- Na2AuCoO4 (No. 6), +2% biaxial strain in the (100) plane, other dimensions held: r2SCAN net magnetization 0.0 μ_B/atom
- AgRu (No. 123): vdW-DF2 net magnetization 0.0 μ_B/atom
- D019 Fe3Ga: PBEsol+SOC net magnetization 1.6 μ_B/atom
- MnGa2BiO8 (No. 65), on the lattice of MnGa2SbO8: TM net magnetization 0.2 μ_B/atom
- MnWC2 (No. 194), on the lattice of MnWN2: WC net magnetization 0.1 μ_B/atom
- Cr2Co3Ir3 (No. 69), +0.75% uniaxial strain along [100]: r2SCAN (remark: doubtful) net magnetization 0.0 μ_B/atom
- TiNi3Si2 (No. 187): r2SCAN net magnetization 0.1 μ_B/atom
- CuFe2Se4 (No. 12): PBEsol+SOC (remark: doubtful: the result may owe much to the strain of another method's geometry) net magnetization 0.6 μ_B/atom